Calculated properties

Q: What does HSE06 on r2SCAN geometries give for an O atom (bonded to 3 Ga; 1.79 Å from the defect) at an O vacancy (charge 0; the missing O was bonded to 3 Ga; nearest metals Ga at 1.4 Å, Ga at 1.7 Å, Ga at 2.0 Å, Ga at 3.3 Å and Ga at 3.7 Å) in amorphous In-Ga-Zn-O (In:Ga:Zn = 1:4:1) (remark: such values missed their lab check; a learned potential made the glass; includes a lasting rearrangement of the glass)?
A: The NQCC C_Q for ¹⁷O is 6.29 MHz.